## α-quartz GeO2 (P3121), F on O's site next to Y on Ge's site, charge -1, spin 1/2, about C1 symmetry, nucleus: O with 2 Ge at 1.74 to 1.77 Å, 3.41 Å from the atom with the most spin
DD-PBE0 on HSE06 geometries results
remark: this charge is never the stable one
isotropic hyperfine parameter a for ¹⁷O: -12.7 MHz
uniaxial hyperfine constant b of the oxygen-17 nucleus (A∥ = a + 2b): -0.96 MHz
quadrupolar coupling constant χ of oxygen-17: -7.34 MHz
Voronoi spin population of the atom: 0.017 electrons

## B/P co-doped amorphous silica (3 B and 2 P per 14 Si, Si<sub>28</sub>B<sub>6</sub>P<sub>4</sub>O<sub>75</sub> supercell), reaction B-O + H2S → B-SH + H-O of one molecule with one B-O bond, at the bond with the lowest-energy activated complex found
rev-vdW-DF2 on r2SCAN+rVV10 geometries results
remark: barely checked against measurements; the glass is a bond-switching model; probably about 0.2 eV too low, to judge by coupled cluster on molecules; the attacked bond doesn't fully break; a higher saddle may lie on the way
E<sub>act</sub> with respect to the molecule's most favorable state next to the bond: 1.45 eV

## m-hafnia, vacant O site paired with a vacant O site, 4-fold Hf-coordinated O site (mean distance 2.20 Å) and 3-fold Hf-coordinated O site (mean distance 2.08 Å), total magnetic moment 0 μB for q = +2 and 1 μB for q = +1, metastable configuration for q = +2
r2SCAN + one-dimensional multiphonon theory with HSE06 coupling results
remark: the pair isn't bound at some charges; from an extrapolated curve; other routes probably dominate; depends on where the coupling is taken; such values missed their lab check badly, and real capture can be far faster
electron trapping cross-section at 300 K, direct multiphonon mechanism, trap charge +2 before capture: 6.9e-17 cm²

## CH<sub>3</sub>CH<sub>2</sub>OH(ads) → CH<sub>3</sub>CH<sub>2</sub>O(ads) + H(ads) on Mo(110) at a CH<sub>2</sub>CHCH<sub>2</sub> precoverage of 2.7 nm⁻², supercell area of 1.12 nm²
r2SCAN+rVV10//rev-vdW-DF2 results
remark: not checked against measurements
reaction energy relative to isolated adsorbed species, without coadsorbate interactions: -1.74 eV

## β-Si3N4(0001) with 6.0 F and 6.0 NH per nm², one impact of a neutral 25 eV Ar atom, incident along the normal, aimed at a point 0.1 Å from the highest Si atom, on a line that passes 0.93 Å from F 1.1 Å above the top and 0.10 Å from Si 0.1 Å below the top, slab at 0 K, depths below the host's highest atom, negative above it
r2SCAN molecular dynamics results
remark: one trajectory, not a mean
E<sub>kin</sub>,slab(t = 174.8 fs): 6.99 eV
E<sub>kin</sub>,slab(t = 255.8 fs): 6.77 eV

## inward P diffusion at stepped Ir(211), 1.4 phosphorus atoms nm⁻², surface to subsurface (depth ≤ 2.15 Å), most stable site in each region
RPBE on rescaled rev-vdW-DF2 geometries results
remark: not checked against measurements; the saddle leads to a state with a displaced host atom
overall barrier height excluding zero-point energy: 2.62 eV

## product complex of the gas-phase protolysis Hf(N(CH3)2)3Cp + HCOOH → Hf(N(CH3)2)2(HCOO)Cp + HN(CH3)2, calculated as a singlet
PW6B95-D3(BJ)//ωB97X-D3(BJ) results
remark: not checked against measurements
ΔH(298 K) relative to separated reactants: -153.2 kJ/mol

## diamond-cubic Ge (Fd-3m), In on Ge's site next to S on Ge's site, at the measured lattice, charge 0, spin 1/2, about C3v symmetry
r2SCAN on HSE06 geometries results
remark: the cell is far too small for this state; sensitive to the k-mesh
net spin magnetization summed over all Ge sites: 0.94 electrons
net spin magnetization summed over all In sites: 0.01 electrons
net spin magnetization summed over all S sites: 0.05 electrons

## amorphous ternary oxide containing indium and gallium in a mole ratio of 3 to 1, O atom (bonded to 3 In; 2.97 Å from the defect) at an O vacancy holding one H (charge +1; as H on metal; the missing O was bonded to 3 In; nearest metals In at 2.2 Å, In at 2.5 Å, In at 2.6 Å, In at 2.8 Å and Ga at 3.0 Å)
DFT (r2SCAN) results
remark: not checked against measurements; a learned potential made the glass; without the cell's charged background, about 0.2 eV higher per unit of positive charge; with the core hole its sign may differ
initial-state O 1s core-level shift (CLS) from the mean O binding energy in the defect-free film: -0.01 eV
O 1s binding energy shift without final-state effects, relative to the same atom in the absence of the defect: -0.14 eV

## amorphous Ga-Zn oxide (Ga:Zn = 5:1), O atom (neighbours Ga at 1.91 Å (which has 4 O), Ga at 1.92 Å (4 O), Ga at 1.95 Å (5 O); 1.63 Å from the defect) at an O vacancy (charge +2; the missing O was bonded to 2 Ga and 1 Zn; nearest metals Ga at 1.8 Å, Zn at 2.4 Å, Ga at 2.5 Å, Ga at 3.2 Å and Ga at 3.5 Å)
DFT (r2SCAN) results
remark: such values missed their lab check; a learned potential made the glass
C_Q(¹⁷O): 5.97 MHz
η<sub>Q</sub>: 0.07

## Ni(CH<sub>2</sub>CHCH<sub>2</sub>)<sub>2</sub> adsorbate on delta-Ni<sub>2</sub>Si(100) indexed with b < a < c, Ni termination, precovered with I at 4.8 nm⁻², supercell area of 1.05 nm²
r2SCAN+rVV10//rev-vdW-DF2 results
remark: the same calculation in rev-vdW-DF2 missed its lab check on clean surfaces; close to its periodic image, so may depend on the cell's size; it binds differently on the clean surface
adsorption energy penalty vs. the clean surface (positive = weaker binding): 2.17 eV

## amorphous ternary oxide containing gallium and zinc in a mole ratio of 1 to 5, Zn atom (bonded to 4 O at 1.89 to 2.11 Å) (the 3rd highest in coupling of 3 such), melt-quench model no. 3, without defects
LAK on r2SCAN geometries results
remark: such values missed their lab check; a learned potential made the glass
⁶⁷Zn quadrupolar coupling constant C_Q: -28.7 MHz

## O vacancy near the interface of a HfO<sub>2</sub> and SiO<sub>2</sub> bilayer on Si(001), HfO<sub>2</sub> outermost, 0.3 Å into the Si from interface 1, the upper (001) face of Si against SiO2, total charge 0, reaction: Si-Si + NH3 → Si-NH2 + H-Si
HISS + transition-state theory with a kT/h prefactor results
remark: one path at one site in one model; the molecule starts bonded to another atom; not checked against measurements
log₁₀ of the forward reaction rate (s⁻¹) including zero-point energy at 125 °C: -36.4
log₁₀ of the forward reaction rate (s⁻¹) including zero-point energy at 400 °C: -16.0

## amorphous In-Ga-Zn-O (In:Ga:Zn = 1:1:4), Zn atom (bonded to 4 O; 3.76 Å from the defect) at an O vacancy (charge 0; the missing O was bonded to 2 In and 2 Zn; nearest metals In at 1.5 Å, Zn at 1.8 Å, Zn at 2.2 Å, Ga at 3.0 Å and In at 3.1 Å)
DFT (r2SCAN) results
remark: such values missed their lab check; a learned potential made the glass
⁶⁷Zn quadrupolar coupling constant C_Q: 19.5 MHz
η<sub>Q</sub>: 0.03

## acid hydrolysis of the Si–O bond in the SiO<sub>2</sub> cluster model SiF<sub>3</sub>-OSi(OH)<sub>3</sub> by aqueous H<sub>3</sub>O⁺, explicit solvation by 2 further H2O, 1 mol dm⁻³ etchant, by an associative mechanism
r2SCAN-D4/SMD//B3LYP-D4 results
remark: this method missed its lab check; probably too high, as the hydronium must stay beside the bond
Gibbs free energy barrier at 25 °C (largest rise from the reactants or any preceding minimum): 69.1 kJ/mol
log10 of the per-bond transition state theory rate in s⁻¹ at 25 °C in 1 M etchant: 0.7

## H/Si<sub>0.5</sub>Ge<sub>0.5</sub>(100)-p(2×2) (buckled dimers) at 13.1 H nm⁻², from the clean surface, 1.23 nm² supercell
HSE06//r2SCAN+rVV10 results
remark: a rebuilt layer, which a real surface needn't reach; one random arrangement of the alloy; r2SCAN+rVV10 missed its lab check on level shifts
change in the vacuum level from the unmodified surface, with potentials aligned deep in the slab: -0.24 eV